Simulation summary

[DFT (PBE)] PdNiGeSi (Pm, No. 6) (remark: doubtful: it includes the strain energy of another functional's geometry): ΔEf = -0.42 eV atom⁻¹
[r2SCAN+rVV10] Sc3B5Sb8 (P3m1) (remark: doubtful: it includes the strain energy of another functional's geometry): ΔEf = 0.23 eV atom⁻¹
[r2SCAN meta-GGA] GeSe2 (germanium diselenide) (P-3m1, No. 164) (remark: doubtful: it includes the strain energy of another functional's geometry): ΔEf = -0.15 eV atom⁻¹ [observed: GeSe2 (phase not stated): formation enthalpy = -90 kJ/mol (298 K)]
[DFT (PBEsol)] PbZnSeTe (R3m): ΔEf = -0.32 eV atom⁻¹